First-principles data

Formula & Symmetry & Theory & Lowest Γ-point phonon frequency excluding acoustic modes (imaginary reported as negative) [cm^-1] \\
\hline
monoclinic Ag6 As1 P1 S8 & Pm, #6 & r2SCAN meta-GGA & 24.85 \\